DFT results

GaN, Cd–Cd defect pair (CdGa–CdGa), charge -1, spin 1/2, about Cs symmetry, nucleus: Ga with 4 N at 1.90 to 1.96 Å, 3.09 Å from the atom with the most spin by HSE06 (remark: the isotropic part lacks core polarization) -> ⁶⁹Ga A-tensor eigenvalue of least magnitude -12.8 MHz, middle principal value of A(⁶⁹Ga) by magnitude -13.0 MHz, principal value of A(⁶⁹Ga) with the greatest magnitude -14.0 MHz